Formula & Case & Theory & Remark & Energy of the strained cell relative to the stress-free cell [meV per formula unit] & Average biaxial stress (+ tensile, − compressive) [GPa] \\
\hline
perovskite compound BaTiO$_{3}$ & (111) film at -2% biaxial strain, space group R3m & r2SCAN+rVV10 & not checked against measurements & 50.6 & -7.1 \\